Simulation summary

compound & case & functional & remark & result \\
\hline
bare W(110) surface & reaction HfCp(OMe)3 → C8H13HfO3* + H* (by C-H scission; HfCp(OMe)3 = (cyclopentadienyl)trimethoxohafnium) at a full inhibitor layer of aniline (bound by aniline → C6H6N* + ½ H2; 2.7 per nm²), 1.48 nm² slab cell, gas phase at 10 Pa & transition-state theory on rev-vdW-DF2//r2SCAN+rVV10 & not checked against measurements; with estimated vibrations & log10 of the rate constant of the reaction from the adsorbed state in s⁻¹ (250 °C) -1.9 \\
bare TiC(100) & reaction C4H9S* → C4H9* + S* at a full inhibitor layer of butanethiol (bound by BuSH → C4H9S* + H*; 2.5 per nm²), 1.21 nm² cell & r2SCAN+rVV10 & - & Bader charge of the reacting Ti atom at the transition state 1.77 e; Bader charge of the reacting C atom at the transition state -0.11 e; Bader charge of the reacting S atom at the transition state -0.38 e \\
TiN (100), bare & reaction [C2H5S2]* + MoCl5 → Cl* + [C2H5S2]MoCl4* at a full inhibitor layer of 1,2-ethanedithiol (bound by ethanedithiol → C2H5S2* + ½ H2; 3.4 per nm²), 1.78 nm² surface unit cell & r2SCAN+rVV10 & the reference layer relaxed to a lower form & reacting Mo-S distance at the transition state 3.34 Å; reacting Cl-Ti distance at the transition state 3.89 Å; reacting Mo-Cl distance at the transition state 2.33 Å \\
bare Mo(110) surface & H2 adsorbed on a full inhibitor layer of 2,2,6,6-tetramethyl-3,5-heptanedione (enol) (bound by Hthd → C11H19O2* + ½ H2; 1.3 per nm²), 1.54 nm² surface unit cell & rev-vdW-DF2//r2SCAN+rVV10 & r2SCAN+rVV10 missed its lab check on layers' densities and losses; a bond of the adsorbed molecule is much longer than in the gas & molecular adsorption energy (negative if bound) -0.36 eV \\
a-SiO₂ (4.1 OH nm⁻²) bearing O-Ru(cymene)(chd·H)* from O-H* + Ru(cymene)(chd) → O-Ru(cymene)(chd·H)* & reaction Ru(cymene)(chd·H)* + H2 → RuH(cymene)(chd·H)* + H* (with that H on an atom that held the fragment), 1.45 nm² slab cell, gas phase at 10 Pa & transition-state theory on optB88-vdW//r2SCAN+rVV10 & not checked against measurements; a lower path may exist; a product has no bond to the surface, and might desorb; one patch of a glass that a learned potential made; other bonds change too; the precursor's own reaction is doubtful; the slab has a lower form & log10 of the reverse rate constant in s⁻¹ (250 °C) -0.9 \\
bare Ru(0001) surface & bis(ethylcyclopentadienyl)ruthenium adsorbed on a full inhibitor layer of butyltrihydroxysilane (bound by Si(nBu)(OH)3 → SiC4H11O3* + ½ H2; 5.1 per nm²), 1.57 nm² surface unit cell & r2SCAN+rVV10 & - & shortest distance from the molecule's H to an inhibitor's H 2.30 Å; height of the precursor's Ru above the undisturbed layer's top heavy atom 2.4 Å; net Bader charge of the adsorbed molecule 0.01 e \\
amorphous WO3 with 4.1 OH per nm² (a model of tungsten's native oxide), carrying the product of Ru(PhEt)(Et-chd) → Ru(PhEt)* + Et-chd & H2 adsorbed, 1.46 nm² slab cell, gas phase at 10 Pa & transition-state theory on rev-vdW-DF2//r2SCAN+rVV10 & not checked against measurements; its electronic state is in doubt; one patch of a glass that a learned potential made; the precursor's own reaction is doubtful & log10 of the equilibrium fractional coverage by the intact molecule, ignoring reactions (250 °C) -7.8 \\
disordered RuO2 layer on Ru(0001), with 3.8 OH per nm² (a model of ruthenium's native oxide), carrying the product of O-H* + MoOF4 → O-MoOF3* + HF & H2 adsorbed, 1.57 nm² slab cell, gas phase at 10 Pa & transition-state theory on optB88-vdW//r2SCAN+rVV10 & not checked against measurements; its electronic state is in doubt; one patch of a glass that a learned potential made & log10 of the equilibrium fractional coverage by the intact molecule, ignoring reactions (250 °C) -7.2 \\
amorphous HfO2 with 6.7 OH per nm² & reaction C5H9O2* + H2O → tBuCOOH + OH* at a full inhibitor layer of pivalic acid (bound by tBuCOOH + OH* → C5H9O2* + H2O; 3.3 per nm²), 1.19 nm² cell & r2SCAN+rVV10 & this method missed its lab check on layers' densities and losses; a higher saddle may lie on the way; one patch of a glass that a learned potential made & transition-state energy (relative to the separated reactants) 0.16 eV \\
bare Cu(111) surface & H2O adsorbed on a full inhibitor layer of butanoic acid (bound by nPrCOOH → C4H7O2* + ½ H2; 6.1 per nm²), 1.48 nm² surface unit cell & r2SCAN+rVV10 & includes a rearrangement of the surface & shortest distance from the molecule's O to the surface's Cu 2.05 Å; shortest distance from the molecule's H to the surface's O 1.72 Å; net Bader charge of the adsorbed molecule 0.05 e \\
amorphous MoO₃ with 4.1 OH/nm² (model of the native oxide on Mo) & reaction C4H12NOSi* + H2O → C4H13NOSi + OH* at a full inhibitor layer of bis(dimethylamino)dimethylsilane (bound by SiMe2(NMe2)2 + H* → SiC4H12N* + C2H7N; 2.0 per nm²), 1.46 nm² slab cell, gas phase at 10 Pa & transition-state theory on optB88-vdW//r2SCAN+rVV10 & r2SCAN+rVV10 missed its lab check on layers' densities and losses; from a constrained structure, not a true saddle; one patch of a glass that a learned potential made; with estimated vibrations & log10 of the net rate per site in s⁻¹, ignoring competing reactions (150 °C) -4.9; log10 of the net rate per site in s⁻¹, ignoring competing reactions (250 °C) -3.2; log10 of the net rate per site in s⁻¹, ignoring competing reactions (350 °C) -2.1; log10 of the net rate per site in s⁻¹, ignoring competing reactions (450 °C) -1.3 \\
bare Co(0001) surface & reaction CoCp(CO)2 → Co(C5H5)(CO)* + CO* (CoCp(CO)2 = dicarbonyl(cyclopentadienyl)cobalt) at a full inhibitor layer of aniline (bound by aniline → C6H6N* + ½ H2; 2.0 per nm²), 1.47 nm² surface unit cell & rev-vdW-DF2//r2SCAN+rVV10 & not checked against measurements; the inhibitors move aside, over an unknown barrier & reaction energy (from the separated reactants to the adsorbed products) -2.37 eV \\
bare cubic TaN(100), distorted & dicarbonyl(cyclopentadienyl)(ethyl)ruthenium adsorbed, 1.54 nm² cell & r2SCAN+rVV10 & not checked against measurements; a structure isn't fully relaxed; the ideal slab's distortion is peculiar to this cell & molecular adsorption energy (negative if bound) -2.98 eV \\
amorphous Si₃N₄ slab terminated by F (4.3 per nm²) and NH (4.3 per nm²) & reaction Ru(PhEt)(Et-chd) → Ru(PhEt)* + Et-chd (Ru(PhEt)(Et-chd) = (1-ethyl-1,4-cyclohexadiene)(ethylbenzene)ruthenium), 1.16 nm² slab cell, gas phase at 10 Pa & transition-state theory on rev-vdW-DF2//r2SCAN+rVV10 & this method missed its lab check on sticking probabilities; a higher saddle may lie on the way; a lower path may exist; an approximate top, which may be no true saddle; its edge-sharing tetrahedra may be unusually reactive; one patch of a glass that a learned potential made; the slab has a lower form & log10 of the reverse rate constant in s⁻¹ (250 °C) 1.6; log10 of the reaction probability per collision (250 °C) -16.8 \\
amorphous Al2O3 with 7.2 OH per nm² & reaction [C6H5N]H* + InCp → [C6H5N]In* + CpH (InCp = (cyclopentadienyl)indium) at a full inhibitor layer of aniline (bound by aniline + OH* → C6H6N* + H2O; 4.5 per nm²), 1.11 nm² cell & r2SCAN+rVV10 & not checked against measurements; from a constrained structure, not a true saddle; one patch of a glass that a learned potential made; the slab has a lower form & transition-state energy (relative to the separated reactants) 3.41 eV; activation barrier (from the adsorbed state) 3.76 eV \\
Si(100)-(2×1):H with one H per dimer atom & bis(acetylacetonato)dioxomolybdenum adsorbed, 2.36 nm² surface unit cell & transition-state theory on HSE06-D3(BJ)//r2SCAN+rVV10 & not checked against measurements & Arrhenius activation energy of molecular desorption (250 °C) 0.92 eV; log10 of the rate constant of molecular desorption in s⁻¹ (150 °C) 6.9; log10 of the rate constant of molecular desorption in s⁻¹ (250 °C) 9.0; log10 of the rate constant of molecular desorption in s⁻¹ (350 °C) 10.4; log10 of the rate constant of molecular desorption in s⁻¹ (450 °C) 11.4 \\
amorphous Si₂N₂O (1.7 NH₂/nm², 3.4 OH/nm², 3.4 NH/nm²) & bis(ethylcyclopentadienyl)ruthenium adsorbed on a full inhibitor layer of (dimethylamino)trimethylsilane (bound by SiMe3(NMe2) + H* → SiC3H9* + C2H7N; 2.5 per nm²), less one molecule per cell,, 1.18 nm² surface unit cell & transition-state theory on ωB97M-V//r2SCAN+rVV10 & not checked against measurements; one patch of a glass that a learned potential made; the slab has a lower form; with estimated vibrations & Arrhenius activation energy of molecular desorption (250 °C) 0.80 eV; log10 of the rate constant of molecular desorption in s⁻¹ (150 °C) 8.7; log10 of the rate constant of molecular desorption in s⁻¹ (250 °C) 10.5; log10 of the rate constant of molecular desorption in s⁻¹ (350 °C) 11.7 \\
hydroxylated monoclinic ZrO2(-111), with 4.5 bridging OH per nm², carrying the product of Ru(C6H6)(chd) → Ru(C6H6)* + chd & reaction Ru(C6H6)* + H2 → RuH(C6H6·H)*, 1.33 nm² cell, gas at 10 Pa & transition-state theory on ωB97M-V//r2SCAN+rVV10 & not checked against measurements; a lower path may exist; the path runs on past a lower product; with estimated vibrations & log10 of the reverse rate constant in s⁻¹ (250 °C) 8.9 \\
Co native oxide surface model: wurtzite CoO(0001), 5.7 OH/nm², all bridging & reaction Ru(EtCp)2 → C14H17Ru* + H* (by C-H scission, and then H2O leaves to the gas; Ru(EtCp)2 = bis(ethylcyclopentadienyl)ruthenium) at a full inhibitor layer of (dimethylamino)trimethylsilane (bound by SiMe3(NMe2) + H* → SiC3H9* + C2H7N; 2.8 per nm²), 1.40 nm² surface unit cell & optB88-vdW//r2SCAN+rVV10 & not checked against measurements; this method nearly closes the oxide's gap & reaction energy (from the separated reactants to the adsorbed products) 1.10 eV; reaction energy (from the separated reactants to the separated products) 1.93 eV \\
GaN(0001) surface terminated by OH on three quarters of the top Ga and by H₂O on the remaining quarter & reaction MoCl5 → MoCl5* (in which the surface's O-H bond parts), 1.05 nm² surface unit cell & r2SCAN+rVV10 & this method missed its lab check on barriers; a lower, reacted state exists; from a constrained structure, not a true saddle; includes a surface proton's move; the polar slab has an unscreened field; the slab has a lower form & activation barrier (from the adsorbed state) 1.46 eV \\
H-terminated Si₀.₅Ge₀.₅(100)-(2×1) (one H per dimer atom) & bis(ethylcyclopentadienyl)ruthenium adsorbed, 1.22 nm² surface unit cell & r2SCAN+rVV10 & one random arrangement of the alloy & change in the cell's dipole moment on adsorption (positive if its positive end points outward) 0.20 e Å; zero-point correction to the adsorption energy 0.00 eV; harmonic entropy of adsorption (250 °C, 1 bar) -177 J/(mol K) \\
hydroxyl-covered hexagonal La₂O₃(0001) (OH coverage 10.0 nm⁻²) & HfCl4 adsorbed on a full inhibitor layer of aniline (bound by aniline + OH* → C6H6N* + H2O; 3.3 per nm²), 1.20 nm² surface unit cell & transition-state theory on HSE06-D3(BJ)//r2SCAN+rVV10 & not checked against measurements; the slab has a lower form; the surface has many forms, and lower ones may exist; with estimated vibrations & Arrhenius activation energy of molecular desorption (250 °C) 0.80 eV; log10 of the rate constant of molecular desorption in s⁻¹ (150 °C) 9.6; log10 of the rate constant of molecular desorption in s⁻¹ (250 °C) 11.5; log10 of the rate constant of molecular desorption in s⁻¹ (350 °C) 12.7 \\
bare Cu(111) versus hydroxylated rutile SnO2(110), with 4.7 terminal OH and 4.7 bridging OH per nm² & initial uptake of HfCl4 with no inhibitor, precursor pressure of 10 Pa & transition-state theory on r2SCAN+rVV10 (no better than guessing on published processes) & this method missed its lab check on sticking probabilities; first steps on ideal surfaces, not a film's selectivity; the limits are for a further step that takes 1 s or no time; this approach missed its lab check on selectivity; uptake on SnO2 may be too high & lower limit of log10 of the uptake rate on Cu(111) over that on SnO2 (150 °C) -3.0; lower limit of log10 of the uptake rate on Cu(111) over that on SnO2 (250 °C) -5.5; lower limit of log10 of the uptake rate on Cu(111) over that on SnO2 (350 °C) -7.2; upper limit of log10 of the uptake rate on Cu(111) over that on SnO2 (150 °C) 0.0; upper limit of log10 of the uptake rate on Cu(111) over that on SnO2 (250 °C) 0.0; upper limit of log10 of the uptake rate on Cu(111) over that on SnO2 (350 °C) 0.0 \\
clean TiSi₂(001) with the C54 structure & MoO2Cl2 adsorbed on a full inhibitor layer of bis(dimethylamino)dimethylsilane (bound by SiMe2(NMe2)2 → SiC4H12N* + C2H6N*; 1.3 per nm²), less one molecule per cell,, 1.57 nm² slab cell, gas phase at 10 Pa & transition-state theory on optB88-vdW//r2SCAN+rVV10 & not checked against measurements; its electronic state is in doubt; the slab has a lower form; with estimated vibrations & log10 of the equilibrium fractional coverage by the intact molecule, ignoring reactions (400 °C) 0.0 \\
amorphous TiO₂ with 4.1×10¹⁴ OH/cm² & Mo(C6H6)2 adsorbed, 1.46 nm² surface unit cell & r2SCAN+rVV10 & an electron probably moves on adsorption; one patch of a glass that a learned potential made; the adsorbed molecule is an ion & shortest distance from the molecule's Mo to the surface's H 2.95 Å; net Bader charge of the adsorbed molecule 0.54 e \\
bare Ru(0001) versus α-cristobalite SiO2(101) with 4.9 Cl per nm² & initial uptake of RuO4 with no inhibitor, precursor pressure of 10 Pa & transition-state theory on r2SCAN+rVV10 (no better than guessing on published processes) & this method missed its lab check on sticking probabilities; first steps on ideal surfaces, not a film's selectivity; the limits are for a further step that takes 1 s or no time; this approach missed its lab check on selectivity; uptake on Ru(0001) may be too high & lower limit of log10 of the uptake rate on Ru(0001) over that on chlorinated cristobalite (150 °C) 16.1; lower limit of log10 of the uptake rate on Ru(0001) over that on chlorinated cristobalite (250 °C) 13.8; lower limit of log10 of the uptake rate on Ru(0001) over that on chlorinated cristobalite (350 °C) 12.2; upper limit of log10 of the uptake rate on Ru(0001) over that on chlorinated cristobalite (150 °C) 20.1; upper limit of log10 of the uptake rate on Ru(0001) over that on chlorinated cristobalite (250 °C) 19.4; upper limit of log10 of the uptake rate on Ru(0001) over that on chlorinated cristobalite (350 °C) 18.8 \\
half-monolayer threefold-hollow O on Mo(110) in a 2×1 arrangement versus amorphous SiO₂ with 4.1 surface OH per nm² & initial uptake of tetrakis(ethylmethylamido)hafnium with no inhibitor, precursor pressure of 10 Pa & transition-state theory on r2SCAN+rVV10 (no better than guessing on published processes) & this method missed its lab check on sticking probabilities; first steps on ideal surfaces, not a film's selectivity; one patch of a glass that a learned potential made; the slab has a lower form; this approach missed its lab check on selectivity; uptake on O-covered Mo may be too high; uptake on SiO2 may be too high & log10 of the uptake rate on O-covered Mo over that on SiO2 (150 °C) 0.0; log10 of the uptake rate on O-covered Mo over that on SiO2 (250 °C) 0.0; log10 of the uptake rate on O-covered Mo over that on SiO2 (350 °C) 0.0 \\